{"compound": "TiSi3C4", "space_group": "P3m1, #156", "method": "DFT (PBEsol)", "hole conductivity effective mass (directional harmonic mean) [m_0]": 0.606}
{"compound": "Mg6Se5Te", "space_group": "P3m1, #156", "method": "DFT (PBE)", "hole conductivity effective mass (directional harmonic mean) [m_0]": 0.527, "Hill-averaged shear modulus GH [GPa]": 14.95, "E_Hill [GPa]": 40.14, "C11 [GPa]": 64.36, "C12 [GPa]": 34.69}